First-principles data

rev-vdW-DF2 predicts that monolayer SnS$_2$ supported by a polar CuBiP$_2$S$_6$ monolayer (√3×√3 on 1×1 cells, rotated by 30°, the polar layer strained to fit, the polar layer's dipole away from SnS2, which lies on its side without the Cu) (remark: not checked against measurements) has a computed energy band gap of 1.06 eV.

harmonic transition-state theory on rev-vdW-DF2 predicts that the bond-breaking step that turns adsorbed Hf(NH$_3$)Cl$_3$ into adsorbed Hf(NH$_3$)Cl$_2$ plus chlorine adatom on Hf/N-terminated HfN(100) (remark: this method missed its lab check on barriers) has a log10 of the rate constant of the forward reaction in s⁻¹ at 200 °C of 7.7, a log10 of the rate constant of the forward reaction in s⁻¹ at 300 °C of 8.5, a log10 of the rate constant of the forward reaction in s⁻¹ at 400 °C of 9.0 and a log10 of the reverse rate constant in s⁻¹ at 300 °C, per site at unit coverages of 8.4.

r2SCAN with a full core hole gives an O atom (neighbours Ga at 1.88 Å (which has 4 O), Zn at 1.92 Å (4 O), Zn at 2.05 Å (4 O), Zn at 2.18 Å (5 O)) in amorphous Ga-Zn oxide (Ga:Zn = 1:2) (defect-free, quenched sample 1, 1 eV broadening, energy scale calibrated to ZnO's measured peak) (remark: not checked against measurements; a learned potential made the glass) an absolute height of the 1st of 3 peaks in the oxygen K-edge absorption spectrum of 0.86 Mb, an O K-edge absorption cross section at the 2nd of 3 peaks of 1.00 Mb and an O K-edge NEXAFS cross section at the 3rd of 3 maxima of 0.66 Mb.

r²SCAN gives the $\mathrm{Ti_{i}}$ defect in orthorhombic Si$_2$CN$_4$ [#41] (remark: the spin is unsure; a lower state may be missing) a number of unpaired spins in charge state +3 of 1, a number of unpaired spins in charge state +2 of 2, a number of unpaired spins in charge state +1 of 1, a number of unpaired spins in charge state 0 of 0.0, a number of unpaired spins in charge state -1 of 1 and a number of unpaired spins in charge state -2 of 0.0.

r2SCAN+rVV10 predicts that a 6-layer stack of BN in Ab Bc Ab Bc Ca Ab stacking (sites lettered from the bottom, anions in capitals) (remark: not checked against measurements) has a computed energy band gap of 4.67 eV.

PBEsol predicts that a single Bi atom adsorbed on Ir(100) (remark: the same calculation in r2SCAN+rVV10 missed its lab check on barriers) has a lowest hopping diffusion barrier of 0.966 eV.

harmonic transition-state theory on rev-vdW-DF2 gives the reaction Mo(N(CH3)2)4(NH3)* → Mo(N(CH3)2)3(NH3)* + N(CH3)2* on Mo/N-terminated β-Mo2N(001) (remark: this method missed its lab check on barriers; only an estimate, as no saddle converged) a log10 of the rate constant of the forward reaction in s⁻¹ at 200 °C of 12.0, a log10 of the rate constant of the forward reaction in s⁻¹ at 300 °C of 12.2, a log10 of the rate constant of the forward reaction in s⁻¹ at 400 °C of 12.3 and a log10 of the reverse rate constant in s⁻¹ at 300 °C, per site at unit coverages of -0.9.

HSE06 on r2SCAN geometries predicts that an O atom (bonded to 4 In; 2.78 Å from the defect) at an O vacancy with one H 2.1 Å away (charge -1; as H on metal; the missing O was bonded to 1 In and 3 Zn; the metals nearest to the vacant site are Zn at 1.6 Å, Zn at 1.9 Å, In at 2.0 Å, Zn at 2.7 Å and Zn at 3.3 Å) in amorphous In-Ga-Zn oxide (In:Ga:Zn = 3:1:1) (remark: such values missed their lab check; a learned potential made the glass; it may ionize in a larger cell; metals trap two of the electrons, and in HSE06 such forms are almost never as stable as charge +1) has a NQCC C_Q for ¹⁷O of -3.11 MHz.

TASK gives an O vacancy with added H near the interface of orthorhombic Hf$_{0.5}$Zr$_{0.5}$O$_2$(100) on amorphous Al$_2$O$_3$ (0.7 Å into the amorphous Al2O3 from interface 1) (remark: one site in one model; the passivant doesn't stay bonded at the defect; its depth differs with its charge; the same calculation in HSE06 missed its lab check) an ε(+3/+1) − E$_{VBM}$ (orthorhombic Hf$_{0.5}$Zr$_{0.5}$O$_2$) of 2.15 eV.

HSE06 (partly with r2SCAN force constants) + T-matrix predicts that Li on Ga's site in wurtzite GaN [P63mc] (neutral, 2 unpaired electrons) (remark: not checked against measurements; leaves out scattering by the defect's spin or reorientation; the change in the bonds probably reaches beyond the atoms calculated; from a small supercell, whose images affect the defect strongly; rough, as its distortion may be an artifact of one k-point) has a lowest phonon resonance frequency (sharp or broad resonance) in the scattering phase shifts of 8.0 THz.

RPBE//r2SCAN+rVV10 predicts that the etch step (*Ge)2(*GeCl)SiCl + Cl2(g) → (*Ge)(*GeCl)SiCl2 + *GeCl (Cl2 breaking the Si-Ge back bond; Ge in place of three of the site's Si neighbours) on Cl-terminated Si(100)-(2×1) (one Cl per dimer atom) (1.18 nm² cell) (remark: not checked against measurements) has an adsorption energy of the pre-reaction complex (negative if exothermic) of 0.10 eV and a reaction energy from separated reactants to product of 0.07 eV.

RPBE on rescaled r2SCAN geometries predicts that a freestanding nanowire (growth direction [110], diameter 0.57 nm) of cubic AuAl$_2$ [#225] (6 atoms per repeat, as Al4Au2, 300 K, current along the wire) (remark: not checked against measurements; partly reconstructed from the ideal cut; run without spin, though it may be magnetic) has a ballistic conductance at E − E$_F$ = -0.2 eV of 2.71 G₀, a ballistic conductance at E − E$_F$ = -0.1 eV of 1.19 G₀, a ballistic conductance at E − E$_F$ = +0.1 eV of 2.43 G₀ and a ballistic conductance at E − E$_F$ = +0.2 eV of 3.00 G₀.

RPBE//rev-vdW-DF2 gives Ni(PF$_3$)$_4$* → Ni(PF$_3$)$_3$* + PF$_3$* on CH$_3$CH(CH$_2$)CH$_3$-precovered (1.8 nm⁻²) Al/Ni-terminated NiAl(110) (1.64 nm² cell) (remark: only an estimate, as no saddle converged; the reactant is unbound in this method, so this means little) an E$_{TS}$ − E$_{IS}$, with the adsorbed reactant as initial state of 2.43 eV.

HSE06 predicts that the $\mathrm{Al_{Y}}$ defect in cubic Y$_2$O$_3$ [#206] (charge -1, spin 1/2, on the Y site with 6 O at a mean 2.28 Å, about C1 symmetry, nucleus: Y with 6 O at 2.22 to 2.47 Å, with the most spin) (remark: hardly checked against measurements for such a metal; the orbital term is left out, and may be large; the isotropic part lacks core polarization) has an yttrium-89 principal hyperfine coupling closest to zero of -56.8 MHz, an intermediate-magnitude principal value of the ⁸⁹Y hyperfine tensor of -57.6 MHz and a largest-magnitude principal component of A(⁸⁹Y) of -66.6 MHz.

r²SCAN gives the $\mathrm{C_{i}}$–$\mathrm{v_{Al}}$ complex in tetragonal Al$_3$Zr [#139] (vacancy on the 4d Al site, in a hole beside the vacant site, D023 structure) (remark: not checked against measurements) a formation energy relative to the most stable C site in the extreme Al-rich limit, where a native defect has zero formation energy of 2.15 eV, a formation energy relative to the most stable C site in the extreme Zr-rich limit, where a native defect has zero formation energy of 1.12 eV and a formation energy above that of the most favorable C site, for chemical potentials at the middle of their allowed range of 1.59 eV.

binary-encounter-Bethe (BEB) theory on G0W0 levels//ωB97X-D3(BJ) predicts that gaseous SiMe3(iBu) (name: isobutyltrimethylsilane) (remark: not checked against measurements) has a σ$_{ion}$ (total, electron impact, 12 eV) of 0.587 Å², a σ$_{ion}$ (total, electron impact, 15 eV) of 3.09 Å², a σ$_{ion}$ (total, electron impact, 20 eV) of 9.16 Å², a σ$_{ion}$ (total, electron impact, 30 eV) of 17.7 Å², a σ$_{ion}$ (total, electron impact, 50 eV) of 24.1 Å² and a σ$_{ion}$ (total, electron impact, 70 eV) of 25.2 Å².